CuP₂ScZn (P3̄m1, No. 164) / DFT (r2SCAN) / bulk elastic modulus 101 GPa
Hf3Co7Be2 (R-3m) / DFT (PBE) / bulk elastic modulus 178 GPa
AlReSi (I4mm, No. 107), without spin polarization / DFT (r2SCAN) / bulk elastic modulus 224 GPa
L21 AlRu₂Ta / DFT (r2SCAN) / bulk elastic modulus 261 GPa
cesium strontium bromide (Pnma, No. 62) / r2SCAN+rVV10 / bulk elastic modulus 19 GPa
NiPd₃Pt₂Si₃ (Amm2, No. 38) / DFT (PBE) / bulk elastic modulus 188 GPa
CrF₃O₃Te (R3, No. 146) / r2SCAN+U / bulk elastic modulus 65 GPa
K₂N₂O₈Ti₅ (Cm, No. 8) / r2SCAN+rVV10 / bulk elastic modulus 90 GPa
Ni₇Te₄ (P4̄m2, No. 115) / DFT (r2SCAN) / bulk elastic modulus 121 GPa
breithauptite (NiSb) (P63/mmc) / DFT (r2SCAN) / bulk elastic modulus 125 GPa
LiTl2CoCl6 (Fm-3m) / r2SCAN+rVV10 / bulk elastic modulus 36 GPa
AuCdCsS₂ (Cccm, No. 66) / r2SCAN+rVV10 / bulk elastic modulus 26 GPa
cesium hexafluorogermanate (Fm3̄m, No. 225) / DFT (r2SCAN) / bulk elastic modulus 19 GPa
HgAs2O6 (P-31m) / r2SCAN+rVV10 / bulk elastic modulus 153 GPa
Al₂C₃Zr₂ (R3̄m, No. 166) / DFT (r2SCAN) / bulk elastic modulus 194 GPa
Na₂NiO₂ (Cmc2₁, No. 36), without spin polarization / r2SCAN+rVV10 / bulk elastic modulus 85 GPa
CdPtF6 (R-3) / r2SCAN+rVV10 / bulk elastic modulus 44 GPa
As₂LaRhRu (I4̄m2, No. 119) / DFT (r2SCAN) / bulk elastic modulus 112 GPa
Tl2PtS2 (Immm) / DFT (r2SCAN) / bulk elastic modulus 43 GPa
AgBaSb (P6₃/mmc, No. 194) / r2SCAN+rVV10 / bulk elastic modulus 46 GPa
Ir₂MgPt₂Zn₃ (P4/mmm, No. 123) / DFT (r2SCAN) / bulk elastic modulus 192 GPa
Pd₂Rh₂V (Cmmm, No. 65) / DFT (r2SCAN) / bulk elastic modulus 224 GPa
BaCrN₅Pa₂ (Immm, No. 71) / DFT (r2SCAN) / bulk elastic modulus 185 GPa
hexagonal dinickel phosphide / DFT (r2SCAN) / bulk elastic modulus 209 GPa